crystal, symmetry, theory, result
PbS2 (lead(IV) sulfide), "I4/mcm, no. 140", r2SCAN, upper limit of the phonon spectrum 497 cm⁻¹; average phonon frequency 153 cm⁻¹; θ_D (from mean phonon frequency) 294 K; max. phononic bandgap width 244 cm⁻¹; zero-point energy 28.5 meV atom⁻¹; c_v at 298 K 0.258 kJ/(kg K)
LaPdTl, "P-62m, no. 189", PBEsol + spin-orbit coupling, "resistivity temperature coefficient α at 300 K 0.34 % per K; 77 K resistivity 17 micro-ohm cm; lowest 8 nm nanowire resistivity among the three axes at 300 K 66 micro-ohm cm; electronic mean free path λ at T = 300 K weighted by contribution to the current 3.2 nm; Drude scattering time τ at 300 K 7.4 fs; κ_e (Wiedemann–Franz, 300 K) 9.1 W/mK"